Calculated properties

At the B3PW91 level, SnGe<sub>3</sub>SeTe<sub>3</sub> (Cm, #8) shows a computed minimum direct band gap of 1.307 eV.